When W2CrO9 [Cmmm] is calculated with PBEsol, the average DOS within approximately ±0.4 eV of the Fermi level is 0.236 states/eV per atom.

When TiSiGe [C2/m] (+2.4% biaxial strain in (001), no Poisson relaxation) is calculated with revTPSS, the average DOS within approximately ±0.4 eV of the Fermi level is 0.347 states/eV per atom.

We ran LDA+U on Sn5Cu3O8 [P4mm] and found that its average DOS within approximately ±0.4 eV of the Fermi level is 0.334 states/eV per atom.

We ran LDA on TaWO4 [Pmn21] and found that its average DOS within approximately ±0.4 eV of the Fermi level is 0.379 states/eV per atom.

We ran PBE on TiIr3O8 [P2/m] (ε_[001] = +3%, uniaxial) and found that its average DOS within approximately ±0.4 eV of the Fermi level is 0.401 states/eV per atom.

We ran r²SCAN on Ruddlesden–Popper Sr2FeO3F ((001) biaxial strain, ε = +0.5%) (remark: doubtful) and found that its average DOS within approximately ±0.4 eV of the Fermi level is 0.114 states/eV per atom and its electron spin polarization in an energy window around EF is -43.03 %.

When CrTaN2 [P4/mmm] (spins ferromagnetic) is calculated with PBEsol, the average DOS within approximately ±0.4 eV of the Fermi level is 0.430 states/eV per atom, the electron spin polarization in an energy window around EF is 9.90 % and the largest local spin magnetic moment μ_spin is 2.316 μ_B.

We ran TPSS on GaAlNAs [Pmc21] and found that its average DOS within approximately ±0.4 eV of the Fermi level is 0.065 states/eV per atom.